Calculated properties

Formula  System  Theory  Remark  Adsorption energy difference from the bare surface (positive if weaker) [eV]
Al(CH3)2 adsorbed on Al-terminated γ-TiAl(110) precovered with 4.4 N(CH3)2 per nm²  1.37 nm² cell  r2SCAN+rVV10//rev-vdW-DF2  the same calculation in rev-vdW-DF2 missed its lab check on clean surfaces; the layer rearranges into a higher form than its reference, and a lower one may exist; an adsorbed state may be short-lived; the slab's lower magnetic state isn't used  0.16
Al(C2H5)3 adsorbed on Al-terminated RuAl(100) precovered with 1.9 dmbd per nm²  1.61 nm² cell, dmbd: 2,3-dimethylbutadiene  RPBE//rev-vdW-DF2  the same calculation in rev-vdW-DF2 missed its lab check on clean surfaces; the clean surface's cell may differ in width  1.58
O_ad on Cp/Ir(211) with a Cp surface density of 1.6 nm⁻²  1.82 nm² cell  rev-vdW-DF2  this method missed its lab check on clean surfaces; the clean surface's cell may differ in width  0.02
TiBr$_4$(ads) on Al$_3$Ti(110) (Al-term., 5.7 C$_2$H$_5$/nm² preadsorbed)  1.4 nm² cell  RPBE//rev-vdW-DF2  the same calculation in rev-vdW-DF2 missed its lab check on clean surfaces; the program warned about an electronic state; it binds differently on the clean surface  1.26
Ru(Me-amd)2(CO)2 adsorbed on Ru(10-15) precovered with 17.7 Si per nm²  1.69 nm² cell, Me-amd: N,N'-dimethylacetamidinate  RPBE//rev-vdW-DF2  the same calculation in rev-vdW-DF2 missed its lab check on clean surfaces; an adsorbed state may be short-lived; the layer is metastable; the clean surface was searched harder than the layer; it binds differently on the clean surface  1.75
NiCl$_2$ adsorbed on the Cl-precovered (6.9 nm⁻²), Ni/Si-terminated NiSi(111) surface  1.16 nm² cell  rev-vdW-DF2  this method missed its lab check on clean surfaces; the layer rearranges into a higher form than its reference, and a lower one may exist; it may split as it lands  1.66
Si$_3$H$_8$ on amidinate-precovered (1.3 iPr-amd nm⁻²) Si-terminated CoSi$_2$(111)  1.49 nm² cell, iPr-amd: N,N'-diisopropylacetamidinate  RPBE//rev-vdW-DF2  the same calculation in rev-vdW-DF2 missed its lab check on clean surfaces; the clean surface's cell may differ in width  -0.06
SiHCl3 adsorbed on Co/Si-terminated CoSi(100) precovered with 1.9 (EtCp) per nm²  1.56 nm² cell  optB88-vdW//rev-vdW-DF2  the same calculation in rev-vdW-DF2 missed its lab check on clean surfaces; it may split as it lands; a pose with a barely broken bond is lower; an adsorbed state may be short-lived; the clean surface's cell may differ in width; it binds differently on the clean surface  0.45
NH$_2$ on Rh(211) with 1.7 preadsorbed MeCp ligands per nm²  1.78 nm² cell  optB88-vdW//rev-vdW-DF2  the same calculation in rev-vdW-DF2 missed its lab check on clean surfaces; the layer has a lower arrangement that the search missed; the clean surface's cell may differ in width  0.06
Al(CH$_3$)$_3$(ads) on Al$_3$Ta(110) (Al-term., 8.6 CH$_3$/nm² preadsorbed)  1.4 nm² cell  r2SCAN+rVV10//rev-vdW-DF2  the same calculation in rev-vdW-DF2 missed its lab check on clean surfaces; an adsorbed state may be short-lived; it may split as it lands; the layer has a lower arrangement that the search missed; it binds differently on the clean surface  0.84
MoCl$_5$ adsorbed on Si-precovered Mo(321) with 5.4 Si atoms per nm²  1.11 nm² cell  rev-vdW-DF2  this method missed its lab check on clean surfaces; an adsorbed state may be short-lived; it may split as it lands; the clean surface was searched harder than the layer  2.81
SiH$_3$SiH$_2$SiH$_2$(ads) on TaSi$_2$(10$\bar{1}$2) (Si-term., 7.9 CH$_3$O/nm² preadsorbed)  1.53 nm² cell  optB88-vdW//rev-vdW-DF2  the same calculation in rev-vdW-DF2 missed its lab check on clean surfaces; the surface itself rearranges; the layer rearranges into a lower form than its reference; an adsorbed state may be short-lived; the layer has a lower arrangement that the search missed; the search may have missed a lower arrangement of the layer; may include a further rebuilding of the surface  1.11
MoCl4 adsorbed on Si-terminated Mo3Si(110) precovered with 7.4 Cl per nm²  1.35 nm² cell  r2SCAN+rVV10//rev-vdW-DF2  the same calculation in rev-vdW-DF2 missed its lab check on clean surfaces; the layer rearranges into a higher form than its reference, and a lower one may exist; it may split as it lands  2.62
SiH$_3$CH$_3$ adsorbate on RhSi(011) in the MnP structure type (axis setting b < a < c), Si-terminated and precovered with 12.6 Si atoms per nm²  1.58 nm² cell  r2SCAN+rVV10//rev-vdW-DF2  the same calculation in rev-vdW-DF2 missed its lab check on clean surfaces; the search may have missed a lower arrangement of the layer; it binds differently on the clean surface  0.24
AlH(CH3) adsorbed on Al/Rh-terminated RhAl(110) precovered with 3.0 CH2CHCH2 per nm²  1.01 nm² cell  rev-vdW-DF2  this method missed its lab check on clean surfaces; a bond is so stretched that an adsorbate may be little more than its pieces  0.28
SiHCl$_2$ on the Si-terminated tetragonal WSi$_2$(112) surface at an initial Br coverage of 6.4 atoms/nm²  1.24 nm² cell  optB88-vdW//rev-vdW-DF2  the same calculation in rev-vdW-DF2 missed its lab check on clean surfaces; the surface itself rearranges; the layer rearranges into a higher form than its reference, and a lower one may exist; an adsorbed state may be short-lived; the layer has a lower arrangement that the search missed  1.13
Si2Cl6 adsorbed on Si-terminated IrSi(011) (axes b < a < c) precovered with 19.1 Ir per nm²  1.57 nm² cell  rev-vdW-DF2  this method missed its lab check on clean surfaces; the surface itself rearranges; it binds differently on the clean surface  -0.29
AlH3(N(CH3)3) adsorbed on Al/Sc-terminated Al3Sc(111) precovered with 2.5 Me-amd per nm²  2.03 nm² cell, Me-amd: N,N'-dimethylacetamidinate  RPBE//rev-vdW-DF2  the same calculation in rev-vdW-DF2 missed its lab check on clean surfaces; the layer rearranges into a higher form than its reference, and a lower one may exist; it may split as it lands; an adsorbed state may be short-lived; the clean surface's cell may differ in width  0.82
AlI3 adsorbed on Al-terminated θ-CuAl2(001) precovered with 2.2 hfac per nm²  1.83 nm² cell, hfac: hexafluoroacetylacetonate  rev-vdW-DF2  this method missed its lab check on clean surfaces; the surface itself rearranges; the layer rearranges into a higher form than its reference, and a lower one may exist; an adsorbed state may be short-lived; the layer has a lower arrangement that the search missed; the search may have missed a lower arrangement of the layer; the clean surface's cell may differ in width; it binds differently on the clean surface  1.31
Si$_2$H$_6$ on Si-terminated NbSi$_2$(10$\bar{1}$2) with 9.1 Cl atoms per nm² preadsorbed  1.53 nm² cell  rev-vdW-DF2  this method missed its lab check on clean surfaces; the surface itself rearranges; the layer rearranges into a lower form than its reference; an adsorbed state may be short-lived; it may split as it lands; the layer has a lower arrangement that the search missed; the search may have missed a lower arrangement of the layer; may include a further rebuilding of the surface; it binds differently on the clean surface  0.65
SiHCl3 adsorbed on Ni-terminated δ-Ni2Si(100) (axes b < a < c) precovered with 22.9 Ni per nm²  1.05 nm² cell  optB88-vdW//rev-vdW-DF2  the same calculation in rev-vdW-DF2 missed its lab check on clean surfaces; an adsorbed state may be short-lived; it may split as it lands; it binds differently on the clean surface  0.48
Al(CH3)3 adsorbed on Al/Ni-terminated NiAl(110) precovered with 3.0 Me-amd per nm²  1.64 nm² cell, Me-amd: N,N'-dimethylacetamidinate  RPBE//rev-vdW-DF2  the same calculation in rev-vdW-DF2 missed its lab check on clean surfaces; the clean surface's cell may differ in width; it binds differently on the clean surface  0.28
MoF$_6$ on the Si-terminated tetragonal MoSi$_2$(112) surface at an initial F coverage of 7.3 atoms/nm²  1.24 nm² cell  r2SCAN+rVV10//rev-vdW-DF2  the same calculation in rev-vdW-DF2 missed its lab check on clean surfaces; the surface itself rearranges; the layer rearranges into a higher form than its reference, and a lower one may exist; a ligand has nearly left the adsorbed molecule; may include a further rebuilding of the surface  1.78
F-precovered (15.4 atoms/nm²), Si-terminated C54-TiSi$_2$(111) with adsorbed Si$_3$H$_8$  1.36 nm² cell  RPBE//rev-vdW-DF2  the same calculation in rev-vdW-DF2 missed its lab check on clean surfaces; the surface itself rearranges; the layer rearranges into a lower form than its reference; an adsorbed state may be short-lived; it may split as it lands; the layer has a lower arrangement that the search missed; may include a further rebuilding of the surface; it binds differently on the clean surface  -0.27